First-principles data

With HSE06 + SOC, we obtain for a Zn$_{x}$Mg$_{1-x}$Se (x = 0.375)/In$_{0.3125}$Al$_{0.6875}$As$_{0.9375}$Sb$_{0.0625}$ heterostructure, strained to InP (110) a valence band discontinuity ΔE$_{v}$ (positive if higher in Zn$_{0.375}$Mg$_{0.625}$Se) of -1.379 eV, a calculated band gap of Zn$_{0.375}$Mg$_{0.625}$Se of 2.878 eV and a calculated band gap of In$_{0.3125}$Al$_{0.6875}$As$_{0.9375}$Sb$_{0.0625}$ of 1.540 eV.
Calculations on KNbO3/Ba0.5Sr0.5TiO3 on KNbO3(001) with a dielectric-dependent hybrid + SOC yield a valence band discontinuity ΔE$_{v}$ (positive if higher in KNbO$_{3}$) of -0.152 eV, a calculated band gap of KNbO$_{3}$ of 2.889 eV and a calculated band gap of Ba$_{0.5}$Sr$_{0.5}$TiO$_{3}$ of 3.214 eV.
With HSE06 + SOC, we obtain for a ZnS$_{1-x}$Se$_{x}$ (x = 0.8125)/GaAs$_{1-x}$P$_{x}$ (x = 0.1875) heterostructure, strained to Ge (110) a valence band discontinuity ΔE$_{v}$ (positive if higher in ZnS$_{0.1875}$Se$_{0.8125}$) of -0.964 eV, a calculated band gap of ZnS$_{0.1875}$Se$_{0.8125}$ of 2.360 eV and a calculated band gap of GaAs$_{0.8125}$P$_{0.1875}$ of 1.440 eV.
With HSE06 + SOC, we obtain for an Al$_{x}$Ga$_{1-x}$N (x = 0.3125)/Al$_{x}$Ga$_{1-x}$N (x = 0.5625) heterostructure, strained to GaN (0001) (remark: this method failed a lab check: barrier for holes) a valence band discontinuity ΔE$_{v}$ (positive if higher in Al$_{0.3125}$Ga$_{0.6875}$N) of 0.109 eV.